crystal & space group & case & functional & result \\
\hline
LuIrSn & P-62m & (10-10) surface, 6.4 Å film & HSE12 & calculated bandgap energy 0.00 eV \\
ordered Mg0.25Cd0.75S & P3m1 & zinc on the cadmium site (site 1 of 3), 1 out of 12 & DFT (r2SCAN) & a 4.107 Å; c-axis lattice parameter 13.33 Å; average bond length at the dopant site (4 nearest neighbors) 2.371 Å; per-atom volume change ΔV/V_0 -1.624 % \\